Calculated properties

Formula	Space group	Method	Optical dielectric constant calculated with r2SCAN
AlLiK2P2	Ibam	r²SCAN	5.32